Simulation summary

When a (110) slab of GaZnIr₂ in P4/mmm, tetragonal (10.6 Å thick layer) is calculated with HSE (remark: doubtful), the density of states within about 0.2 eV of the Fermi energy is 0.299 states/eV per atom.
We ran r2SCAN+SOC on a (101̄0) slab of AgPt₃Ca₄ in R3̄m, rhombohedral (7.1 Å thick layer) and found that its density of states within about 0.2 eV of the Fermi energy is 0.304 states/eV per atom.
When a (101̄0) slab of Al₃MnZr₃Si₂ in P6̄2m, hexagonal (5.7 Å thick layer) is calculated with GGA-PBEsol, the density of states within about 0.2 eV of the Fermi energy is 0.790 states/eV per atom.
When a (100) slab of CoGe₂ in C2/m, monoclinic (10.8 Å thick layer) is calculated with HSE, the density of states within about 0.2 eV of the Fermi energy is 0.345 states/eV per atom.